| crystal | space group | functional | states at the Fermi level [per eV per atom] |
|---|---|---|---|
| Y6NSe3S2 | C2/m | DFT-r2SCAN | 0.31 |